DFT results

formula; symmetry; case; theory; remark; result
zinc-blende aluminum arsenide; F-43m, #216; V_As-H_i pair, charge -1, Cs symmetry, local vibrational mode: the highest of 5, mainly a stretch of Al-H; DFT-r2SCAN; rough, as the stretch pulls hard on its neighbours; "isotope shift of the harmonic wavenumber (D in place of the defect's H) -491.0 cm-1; harmonic H/D wavenumber ratio (D in place of the defect's H) 1.400"
alpha-alumina; R-3c, #167; C_Al-C_Al pair, charge +4, Ci symmetry, local vibrational mode: the 6th highest of 6, mostly of atoms other than the defect's C and C; DFT-r2SCAN; its lab check passed, but had no case like this; isotope shift of the harmonic wavenumber (¹³C in place of ¹²C at both of the defect's C) -1.4 cm-1
wurtzite GaN; P63mc; B on Ga's site next to Li on Ga's site, charge -2, C1 symmetry, local vibrational mode: the highest of 8 found about its light atoms, mainly a stretch of N-B; DFT-r2SCAN; further local modes may be missing; "isotope shift of the harmonic wavenumber (¹⁰B in place of ¹¹B at the defect's B) 22.0 cm-1; isotope shift of the harmonic wavenumber (¹⁵N in place of ¹⁴N at an N 1.55 Å from the defect's B) -9.0 cm-1"
diamond-cubic germanium; Fd-3m, #227; Ga_Ge-Li_i pair, at the measured lattice, charge 0, C3v symmetry, local vibrational mode: the highest of 2, mainly a stretch of Ga-Li; DFT-r2SCAN; -; isotope shift of the harmonic wavenumber (⁶Li in place of ⁷Li at the defect's Li) 25.3 cm-1
zinc-blende GaAs; F-43m; C on As's site next to Te on As's site, charge 0, Cs symmetry, local vibrational mode: the highest of 3, mainly a stretch of Ga-C; DFT-r2SCAN; -; isotope shift of the harmonic wavenumber (¹³C in place of ¹²C at the defect's C) -21.6 cm-1
hexagonal lanthanum oxide; P-3m1, #164; Si_La-H_i pair, charge +2, C1 but nearly Cs symmetry, local vibrational mode: the 3rd highest of 7; DFT-r2SCAN; "its lab check passed, but had no case like this; may depend on the cell's size and k-points"; "isotope shift of the harmonic wavenumber (D in place of the defect's H) -6.7 cm-1; harmonic H/D wavenumber ratio (D in place of the defect's H) 1.008; isotope shift of the harmonic wavenumber (³⁰Si in place of ²⁸Si at the defect's Si) -13.1 cm-1"
C (carbon); Fd-3m, #227; Ge_C-C_i pair, charge -1, Cs symmetry, local vibrational mode: the 2nd highest of 5 found about its light atoms; DFT-r2SCAN; the defect has a further local mode, which wasn't calculated; isotope shift of the harmonic wavenumber (¹³C in place of ¹²C at the defect's C) -33.6 cm-1
cubic yttrium oxide; -; Si_Y-O_i pair, charge +1, C1 symmetry, local vibrational mode: the 5th highest of 5; DFT-r2SCAN; "its lab check passed, but had no case like this; may lie within the host's longitudinal optical band"; "isotope shift of the harmonic wavenumber (³⁰Si in place of ²⁸Si at the defect's Si) -2.7 cm-1; isotope shift of the harmonic wavenumber (¹⁸O in place of ¹⁶O at the defect's O) -4.3 cm-1"
HfO2 (hafnium oxide); Pca2_1, #29; C_O-Y_Hf pair, charge -1, at a 4-fold site of O, C1 symmetry, local vibrational mode: the only one, an asymmetric Hf-C-Hf stretch; DFT-r2SCAN; its lab check passed, but had no case like this; isotope shift of the harmonic wavenumber (¹³C in place of ¹²C at the defect's C) -28.3 cm-1
3C-silicon carbide; -; N_C-H_i pair, 3C polytype, charge 0, C2v symmetry, local vibrational mode: the 3rd highest of 4; DFT-r2SCAN; -; "isotope shift of the harmonic wavenumber (D in place of the defect's H) -347.5 cm-1; harmonic H/D wavenumber ratio (D in place of the defect's H) 1.340"
HfZrO4 (HZO); Pc, #7; La_Zr-H_i pair, polar orthorhombic phase, Hf and Zr in alternate (001) planes, charge 0, C1 symmetry, local vibrational mode: the 2nd highest of 2, a bend or wag of H across its bond to O; DFT-r2SCAN; -; isotope shift of the harmonic wavenumber (¹⁸O in place of ¹⁶O at an O 0.97 Å from the defect's H) -2.1 cm-1
wurtzite zinc oxide; P6_3mc, #186; Cu_Zn-Li_i pair, charge +1, C1 symmetry, local vibrational mode: the 2nd highest of 2, mostly of atoms other than the defect's Li, in a phonon gap; DFT-r2SCAN; its lab check passed, but had no case like this; isotope shift of the harmonic wavenumber (¹⁸O in place of ¹⁶O at an O 1.88 Å from the defect's Li) -9.2 cm-1
zinc-blende ZnS; -; H_i-H_i pair, charge 0, D2d symmetry, local vibrational mode: the 2nd highest of 4, mainly a rattling of the whole H2 molecule, 2-fold degenerate; DFT-r2SCAN; -; "isotope shift of the harmonic wavenumber (D in place of H at both of the defect's H) -217.1 cm-1; harmonic H/D wavenumber ratio (D in place of H at both of the defect's H) 1.396"
zinc-blende gallium phosphide; -; N_P-H_i pair, charge -1, C2v symmetry, local vibrational mode: the highest of 6, an asymmetric Ga-H-Ga stretch; DFT-r2SCAN; the cell may be too small; "isotope shift of the harmonic wavenumber (D in place of the defect's H) -385.1 cm-1; harmonic H/D wavenumber ratio (D in place of the defect's H) 1.408"
zinc-blende ZnSe; F-43m, #216; Cl_Se-In_Zn pair, charge 0, Cs symmetry, local vibrational mode: the only one; DFT-r2SCAN; the structure may be metastable in r2SCAN; isotope shift of the harmonic wavenumber (³⁷Cl in place of ³⁵Cl at the defect's Cl) -4.6 cm-1
2H-WSe2; P63/mmc; N on Se's site next to P on Se's site, 2H polytype, at the measured lattice, charge 0, C1 symmetry, local vibrational mode: the 3rd highest of 7; DFT-r2SCAN; -; isotope shift of the harmonic wavenumber (¹⁵N in place of ¹⁴N at the defect's N) -18.5 cm-1